DFT results

low-density amorphous InGaZnO4 (5.24 g/cm³), Ga atom (bonded to 4 O; 3.60 Å from the defect) at interstitial H (charge +1; as a hydroxyl; nearest metals Ga at 2.4 Å, Zn at 2.7 Å, Zn at 2.9 Å, Zn at 2.9 Å and Ga at 3.1 Å) | HSE06 on r2SCAN geometries (remark: such values missed their lab check; a learned potential made the glass; the sign means little, as η is near 1) | ⁷¹Ga QCC (C_Q): -10.6 MHz
a-HfO2 with a surface OH coverage of 6.7 per nm², reaction O-H* + Hf(NMe2)4 → O-Hf(NMe2)3* + HNMe2 (Hf(NMe2)4 = tetrakis(dimethylamido)hafnium) at a full inhibitor layer of iodoethane (bound by EtI → C2H5* + I*; 1.7 per nm²), less one molecule per cell,, 1.19 nm² supercell, gas pressure 10 Pa | transition-state theory on rev-vdW-DF2//r2SCAN+rVV10 (remark: not checked against measurements; one patch of a glass that a learned potential made; other bonds change too; with estimated vibrations) | lg(r_net / s⁻¹) per site, competing pathways excluded, T = 150 °C: 2.2 | lg(r_net / s⁻¹) per site, competing pathways excluded, T = 250 °C: 0.7 | lg(r_net / s⁻¹) per site, competing pathways excluded, T = 350 °C: -0.4
clean Mo(110), reaction C4H9S* + H2O → BuSH + OH* at a full inhibitor layer of butanethiol (bound by BuSH → C4H9S* + ½ H2; 5.9 per nm²), 1.54 nm² supercell, gas pressure 10 Pa | transition-state theory on r2SCAN+rVV10 (remark: this method missed its lab check on layers' densities and losses; a higher saddle may lie on the way; the loss may only thin the layer) | lg(r_net / s⁻¹) per site, competing pathways excluded, T = 150 °C: -11.8 | lg(r_net / s⁻¹) per site, competing pathways excluded, T = 250 °C: -8.2 | lg(r_net / s⁻¹) per site, competing pathways excluded, T = 350 °C: -5.8 | lg(r_net / s⁻¹) per site, competing pathways excluded, T = 450 °C: -4.1
alpha-quartz SiO2, Re_Si center, charge -1, spin 2, about C2 symmetry, nucleus: O with 2 Si at 1.60 to 1.62 Å, 4.04 Å from the atom with the most spin, mean of 2 alike | DD-PBE0 on HSE06 geometries (remark: the ground state is unsure) | ¹⁷O isotropic hyperfine coupling constant: -0.72 MHz | axial component of the ¹⁷O hyperfine tensor, (A∥ − A_iso)/2: -0.22 MHz | eQV_zz/h at the ¹⁷O nucleus: -5.34 MHz | spin-up minus spin-down electron count in the atom's Voronoi cell: 0.003 electrons
Ru(0001) slab, initially bare, with S surface coverage of 15.9 atoms per square nanometre, removal of one surface atom as Ru(g), lateral cell area of 0.76 nm² | RPBE//r2SCAN+rVV10 (remark: not checked against measurements; a rebuilt layer, which a real surface needn't reach; an upper bound) | lowest removal energy found among the sites, with any ligands supplied by the surface: 6.24 eV
clean Si(111)-2×2 with adatoms, gain peak (mostly the antisymmetric C-H stretch of CH3 bonded to Si) in the infrared difference spectrum (after less before, reacting groups only, field normal to the surface, 20 cm-1 line width) of the step SiH3CH3(g) → SiH2CH3* + H* (at an adatom and the nearest rest atom (bare Si and bare Si)), lateral cell size 1.5 nm² | r2SCAN+rVV10 (remark: not checked against measurements; this method's intensities are noisy on Si and Ge, and weak ones by twofold or more; the product may have lower forms) | increase in IIR per cell, reported as one line of the same peak amplitude: 1.7 km/mol